r2SCAN predicts that substitutional P on the C site in β-silicon carbide (q = +1) has a d(P–Si) for the 4 closest Si atoms of 2.14 Å and a spring constant along the P–Si axis for each of the 4 nearest Si atoms of 14.3 eV/Å².